{"compound": "KSrSb", "space_group": "P6_3/mmc, #194", "method": "DFT-PBE", "formation energy from the elements [eV/atom]": -0.78}
{"compound": "MgMnReTcO6", "space_group": "P1", "method": "r2SCAN+U", "formation energy from the elements [eV/atom]": -2.02}
{"compound": "CoCrO(PO4)", "space_group": "C2/c, #15", "method": "r2SCANh", "formation energy from the elements [eV/atom]": -2.27}
{"compound": "AlSI", "space_group": "P2/c", "method": "DFT-r2SCAN", "magnetization M [μB per atom]": 0.00}
{"compound": "Ac2HAsO2", "space_group": "P3m1", "method": "DFT-HSE06", "calculated band-gap energy [eV]": 1.28}
{"compound": "LaCrO4 (lanthanum chromate(V))", "space_group": "P6_222, #180", "system": "gap: HSE06, wavelength: 589, thickness: 500", "method": "an independent-particle absorption spectrum (r2SCAN+U, shifted to HSE06's gap)", "calculated optical absorption edge minus bandgap [eV]": 0.33, "polarization anisotropy of the absorption onset [eV]": 0.05, "α at λ = 589 nm [per μm]": 0.00, "maximum theoretical power conversion efficiency (PCE) of a solar absorber layer 500 nm thick [%]": 9.0, "refractive index at 589 nm": 2.04, "optical birefringence at 589 nm": 0.197}
{"compound": "TlNO3 (thallium(I) nitrate)", "space_group": "Pnma, #62", "method": "DFT-HSE06", "calculated band-gap energy [eV]": 4.38}
{"compound": "Y4Ir7Si6", "space_group": "Im-3m, #229", "method": "DFT-PBE", "magnetization M [μB per atom]": 0.00}